## GaAlSb2 (space group P-4m2, tetragonal), Rh atom occupying a Ga lattice site (RhGa), alloy with an ordered atomic arrangement
r²SCAN+rVV10 results
remark: this charge state isn't settled
rhodium Bader net charge at a total defect charge of 0: -0.44 e
rhodium Bader net charge at a total defect charge of -1: -0.47 e